Computed values

Task: estimate the r²SCAN+rVV10 result for Ca(ClO4)2 in Fddd.
Answer: formation energy -0.71 eV/atom
In experiments on Ca(ClO4)2 (Pbca), the formation enthalpy is -176.09 kcal/mol (298 K).

Task: estimate the r²SCAN result for Zr6IrPb in Pm-3.
Answer: formation energy -0.34 eV/atom

Q: What does r²SCAN give for vanadium ferrite in P2/m?
A: The formation energy is -1.81 eV/atom.

Q: What does GGA-PBE give for zinc germanium nitride in Pmn2_1?
A: The formation energy is -0.02 eV/atom.

Q: What does r²SCAN give for Sc2Pt5In4 in P-3m1?
A: The formation energy is -0.86 eV/atom.

Task: estimate the r²SCAN+rVV10 result for Cr5O12Cl3 in R3.
Answer: formation energy -1.56 eV/atom

Q: What does r²SCAN give for TiH3 in Pm-3n?
A: The formation energy is -0.23 eV/atom.

Task: estimate the r²SCAN result for CaPa2As4 in I-42d.
Answer: formation energy -1.22 eV/atom

Q: What does GGA-PBE give for SrMgAg in Pnma?
A: The formation energy is -0.27 eV/atom.

Task: estimate the r²SCAN result for In4GaP5 in P21.
Answer: formation energy -0.40 eV/atom

Q: What does r²SCAN give for Er3Ni3AlSi2 in Amm2?
A: The formation energy is -0.69 eV/atom.

Task: estimate the optB86b-vdW result for Re2TeSe3 in P-1.
Answer: formation energy -0.27 eV/atom

Q: What does r²SCAN give for LuPt2Si in Pnma?
A: The formation energy is -1.24 eV/atom.

Task: estimate the r²SCAN+rVV10 result for Cu3Te4Cl3 in C222_1.
Answer: formation energy -0.38 eV/atom

Q: What does GGA-PBEsol give for CaNi2Si in Pmma?
A: The formation energy is 0.01 eV/atom.

Q: What does r²SCAN+rVV10 give for Sr3Pd4Pt2Zn6 in I4/mmm?
A: The formation energy is -0.62 eV/atom.